Calculations on dissolved Ni in ruthenium monosilicide (RuSi) (Pm-3m) (Δμ_i ≤ 0 and vacancy E_f ≥ 0 as the only bounds on the rich limits, no limits from other compounds) with PBEsol on r2SCAN geometries (remark: the same calculation in r2SCAN missed its lab check; may not be converged with the cell's size; this route is in doubt) yield an activation energy for Si-vacancy-mediated diffusion at equilibrium under Ru-rich conditions, referenced to the most stable site of 3.14 eV and an equilibrium E_a for Si-vacancy-assisted diffusion from the ground-state site, Si-rich of 5.22 eV.